1. monoclinic ordered Ge<sub>0.75</sub>Sn<sub>0.25</sub>O<sub>2</sub> in C2/m, monoclinic: PBEsol (remark: without LO-TO splitting) top optical phonon 792 cm-1